DFT (r2SCAN) gives LuYTl6 [P4/mmm] (+3% shear strain between [100] and [001]) a nearest-neighbor distance averaged over all atoms of 3.273 Å, a minimum distance from Lu to its nearest neighbors of 3.262 Å and a longest Lu–neighbour distance in the first coordination sphere of 3.365 Å.

hybrid DFT (HSE06) predicts that Ba2ZnO3 [Immm] (+2% uniaxial strain along [100], other dimensions held) has a nearest-neighbor distance averaged over all atoms of 2.244 Å, a minimum distance from Ba to its nearest neighbors of 2.691 Å and a longest Ba–neighbour distance in the first coordination sphere of 2.857 Å.

hybrid DFT (HSE06) predicts that Ga2Se2Te [I41md] (+1% biaxial strain in the (100) plane, other dimensions held) has a nearest-neighbor distance averaged over all atoms of 2.463 Å, a minimum distance from Ga to its nearest neighbors of 2.436 Å and a longest Ga–neighbour distance in the first coordination sphere of 2.572 Å.

DFT (r2SCAN) gives As4Te3 [R-3m] (+1.6% biaxial strain in the (0001) plane, other dimensions held) a nearest-neighbor distance averaged over all atoms of 2.801 Å, a minimum distance from Te to its nearest neighbors of 2.833 Å and a longest Te–neighbour distance in the first coordination sphere of 3.000 Å.

DFT (PBEsol) gives TiNb2NiSi4 [Pm] (on the lattice of TiW2NiSi4) a nearest-neighbor distance averaged over all atoms of 2.426 Å and a Nb-site bond distance averaged over the first neighbor shell of 2.770 Å.

DFT (r2SCAN) gives Pb7SnSe8 [Fm-3m] (on the lattice of Pb7SnS8) a nearest-neighbor distance averaged over all atoms of 2.964 Å and an average of the 6 shortest interatomic distances from the Se site of 2.978 Å.

DFT (r2SCAN) predicts that Nb6NiBi2 [P-62m] (on the lattice of Mn6NiBi2) has a nearest-neighbor distance averaged over all atoms of 2.666 Å and a Nb-site bond distance averaged over the first neighbor shell of 2.572 Å.

hybrid DFT (HSE06) predicts that CeNF [R-3m] (on the lattice of ThNF) has a nearest-neighbor distance averaged over all atoms of 2.287 Å and an average of the 8 shortest interatomic distances from the Ce site of 2.489 Å.